Simulation summary

compound; system; method; remark; result
amorphous SiO2 surface bearing 4.1 OH groups per nm²; "reaction [C2H3O2]* + MoOF4 → F* + [C2H3O2]MoOF3 at a full inhibitor layer of acetic acid (bound by AcOH + OH* → C2H3O2* + H2O; 3.4 per nm²), cell footprint 1.45 nm², gas pressure set to 10 Pa"; transition-state theory on r²SCAN+rVV10; "not checked against measurements; one patch of a glass that a learned potential made; the slab has a lower form; with estimated vibrations"; "EA (Arrhenius) for volatile product desorption at 400 °C 0.96 eV; log10 of the product desorption prefactor in s⁻¹ (400 °C) 19.3; common logarithm of k_des in s⁻¹ for the volatile product at 400 °C 12.1"
amorphous TiO2 with 4.1 OH per nm²; "reaction [C6H6N]* + MoO2Cl2 → Cl* + [C6H6N]MoO2Cl at a full inhibitor layer of aniline (bound by aniline + OH* → C6H6N* + H2O; 2.7 per nm²), less one molecule per cell,, 1.46 nm² cell, gas at 10 Pa"; transition-state theory on HSE06-D3(BJ)//r²SCAN+rVV10; "not checked against measurements; one patch of a glass that a learned potential made; the separated products may be too high; with estimated vibrations"; "EA (Arrhenius) for volatile product desorption at 400 °C 1.12 eV; common logarithm of k_des in s⁻¹ for the volatile product at 400 °C 10.5"
amorphous Al2O3 with 7.2 OH per nm²; reaction OH* + iPrOH → OiPr* + H2O (iPrOH = isopropanol), 1.11 nm² cell, gas at 10 Pa; transition-state theory on r²SCAN+rVV10; "not checked against measurements; one patch of a glass that a learned potential made; the slab has a lower form"; "EA (Arrhenius) for volatile product desorption at 250 °C 0.50 eV; log10 of the product desorption prefactor in s⁻¹ (250 °C) 16.1; common logarithm of k_des in s⁻¹ for the volatile product at 250 °C 11.2"
amorphous HfO2 surface bearing 6.7 OH groups per nm²; reaction O-H* + HfCp2Cl2 → O-Hf(C5H5)2Cl* + HCl (HfCp2Cl2 = dichlorobis(cyclopentadienyl)hafnium), cell footprint 1.19 nm², gas pressure set to 10 Pa; transition-state theory on r²SCAN+rVV10; "not checked against measurements; one patch of a glass that a learned potential made"; "EA (Arrhenius) for volatile product desorption at 250 °C 0.45 eV; log10 of the product desorption prefactor in s⁻¹ (250 °C) 15.1; common logarithm of k_des in s⁻¹ for the volatile product at 250 °C 10.8"
AlN(0001) with 3/4 ML NH2 and 1/4 ML NH3 on the top-layer Al atoms; reaction N-H* + MoO2Cl2 → N-MoO2Cl* + HCl, cell footprint 1.00 nm², gas pressure set to 10 Pa; transition-state theory on HSE06-D3(BJ)//r²SCAN+rVV10; "not checked against measurements; other bonds change too; the adsorbed by-product has given its proton to another atom; the polar slab has an unscreened field"; "EA (Arrhenius) for volatile product desorption at 250 °C 0.86 eV; common logarithm of k_des in s⁻¹ for the volatile product at 250 °C 8.3"
hydroxylated m-ZrO2(-111) with 4.5 bridging OH/nm²; "reaction [C4H9S]* + MoCl5 → Cl* + [C4H9S]MoCl4 at a full inhibitor layer of butanethiol (bound by BuSH + OH* → C4H9S* + H2O; 3.0 per nm²), less one molecule per cell,, cell footprint 1.33 nm², gas pressure set to 10 Pa"; transition-state theory on r²SCAN+rVV10; "not checked against measurements; in the adsorbed product the ligand only bridges to the surface; with estimated vibrations"; "EA (Arrhenius) for volatile product desorption at 400 °C 1.71 eV; log10 of the product desorption prefactor in s⁻¹ (400 °C) 19.6; common logarithm of k_des in s⁻¹ for the volatile product at 400 °C 6.8"
amorphous Ta2O5 surface bearing 4.7 OH groups per nm²; "reaction O-H* + Hf(NMe2)4 → O-Hf(NMe2)3* + HNMe2 (Hf(NMe2)4 = tetrakis(dimethylamido)hafnium) at a full inhibitor layer of butanethiol (bound by BuSH + OH* → C4H9S* + H2O; 3.1 per nm²), less one molecule per cell,, cell footprint 1.27 nm², gas pressure set to 10 Pa"; transition-state theory on rev-vdW-DF2//r²SCAN+rVV10; "not checked against measurements; an upper limit; one patch of a glass that a learned potential made; other bonds change too; the slab has a lower form; with estimated vibrations"; "EA (Arrhenius) for volatile product desorption at 250 °C 1.44 eV; common logarithm of k_des in s⁻¹ for the volatile product at 250 °C 4.4"
bare Cu(111); "reaction [C2H5O]* + Hf(MeCp)2Me(OMe) → Me* + [C2H5O]Hf(MeCp)2(OMe) (Hf(MeCp)2Me(OMe) = methoxo(methyl)bis(methylcyclopentadienyl)hafnium) at a full inhibitor layer of ethanol (bound by EtOH → C2H5O* + ½ H2; 4.7 per nm²), 1.48 nm² cell, gas at 10 Pa"; transition-state theory on optB88-vdW//r²SCAN+rVV10; "not checked against measurements; the separated products may be too high; with estimated vibrations"; "EA (Arrhenius) for volatile product desorption at 250 °C 1.09 eV; common logarithm of k_des in s⁻¹ for the volatile product at 250 °C 8.4"
wurtzite CoO(0001) with 5.7 bridging OH per nm² (a model of native cobalt oxide); "reaction O-H* + MoO2Cl2 → O-MoO2Cl* + HCl at a full inhibitor layer of acetic acid (bound by AcOH + OH* → C2H3O2* + H2O; 5.7 per nm²), less one molecule per cell,, cell footprint 1.40 nm², gas pressure set to 10 Pa"; transition-state theory on rev-vdW-DF2//r²SCAN+rVV10; "not checked against measurements; this method nearly closes the oxide's gap; with estimated vibrations"; "EA (Arrhenius) for volatile product desorption at 400 °C 0.39 eV; common logarithm of k_des in s⁻¹ for the volatile product at 400 °C 12.1"
β-Si3N4(0001) with surface group densities of 6.0 nm⁻² (OH) and 6.0 nm⁻² (NH); reaction Ru(dmbd)(CO)3 → Ru(dmbd)(CO)2* + CO (Ru(dmbd)(CO)3 = tricarbonyl(2,3-dimethylbutadiene)ruthenium), cell footprint 1.50 nm², gas pressure set to 10 Pa; transition-state theory on rev-vdW-DF2//r²SCAN+rVV10; "not checked against measurements; the slab has a lower form; with estimated vibrations"; "EA (Arrhenius) for volatile product desorption at 250 °C 0.08 eV; common logarithm of k_des in s⁻¹ for the volatile product at 250 °C 12.4"
TiN(111), with a full layer of O in the places of the next N, and H on one O in three; reaction OH* + aniline → NHPh* + H2O, 0.93 nm² cell, gas at 10 Pa; transition-state theory on r²SCAN+rVV10; not checked against measurements; "EA (Arrhenius) for volatile product desorption at 250 °C 0.60 eV; log10 of the product desorption prefactor in s⁻¹ (250 °C) 15.8; common logarithm of k_des in s⁻¹ for the volatile product at 250 °C 10.1"
clean ruthenium (0001) surface; "reaction [C4H10O3P]H* + Hf(NMe2)4 → [C4H10O3P]Hf(NMe2)3* + HNMe2 (Hf(NMe2)4 = tetrakis(dimethylamido)hafnium) at a full inhibitor layer of butylphosphonic acid (bound by BuPO3H2 → PC4H10O3* + ½ H2; 5.7 per nm²), less one molecule per cell,, cell footprint 1.57 nm², gas pressure set to 10 Pa"; transition-state theory on optB88-vdW//r²SCAN+rVV10; "not checked against measurements; a chelated product may be lower; a product has no bond to the surface, and might desorb; the reference layer relaxed to a lower form; the separated products may be too high; with estimated vibrations"; "EA (Arrhenius) for volatile product desorption at 250 °C 1.00 eV; common logarithm of k_des in s⁻¹ for the volatile product at 250 °C 8.4"
amorphous MoO3 slab with a surface OH density of 4.1 per nm², modeling the native oxide on molybdenum; reaction O-H* + Hf(OtBu)4 → O-Hf(OtBu)3* + tBuOH (Hf(OtBu)4 = tetrakis(tert-butoxo)hafnium), cell footprint 1.46 nm², gas pressure set to 10 Pa; transition-state theory on HSE06-D3(BJ)//r²SCAN+rVV10; "not checked against measurements; a structure isn't fully relaxed; an upper limit; one patch of a glass that a learned potential made; with estimated vibrations"; "EA (Arrhenius) for volatile product desorption at 250 °C 0.52 eV; common logarithm of k_des in s⁻¹ for the volatile product at 250 °C 8.6"
Si(100)-(2×1), with one Cl on each dimer atom; reaction Ru(dmbd)(CO)3 → Ru(dmbd)(CO)2* + CO (Ru(dmbd)(CO)3 = tricarbonyl(2,3-dimethylbutadiene)ruthenium), 1.18 nm² cell, gas at 10 Pa; transition-state theory on HSE06-D3(BJ)//r²SCAN+rVV10; not checked against measurements; "EA (Arrhenius) for volatile product desorption at 250 °C 0.09 eV; common logarithm of k_des in s⁻¹ for the volatile product at 250 °C 12.6"